Formula & Space group & Functional & Result \\
\hline
hexagonal La$_{3}$Ca$_{2}$Sb$_{3}$ & P6$_{3}$/mcm & r2SCAN+rVV10 & elastic constant (C11) 106 GPa; elastic constant (C12) 45.2 GPa; elastic constant (C13) 19.0 GPa; elastic constant (C33) 90.8 GPa; elastic constant (C44) 24.0 GPa \\
CaMg30NiO32 & P4/mmm & r2SCAN+U & electrons per atom (filled shells, Ni 3d) 8.2; band centre from the valence band top (filled shells, Ni 3d) -2.69 eV; electrons per atom (filled shells, O 2p) 5.5; band centre from the valence band top (filled shells, O 2p) -2.64 eV \\
YAgAu & P4/nmm & r2SCAN & permittivity at 633 nm (ε1) 2.8; permittivity at 633 nm (ε2) 17 \\
hexagonal Sn$_{3}$Gd$_{5}$O & P6$_{3}$/mcm & r2SCAN & electrons per atom (filled shells, Sn 5p) 3.0; band centre from the Fermi level (filled shells, Sn 5p) -1.85 eV; electrons per atom (filled shells, O 2p) 4.9; band centre from the Fermi level (filled shells, O 2p) -5.06 eV \\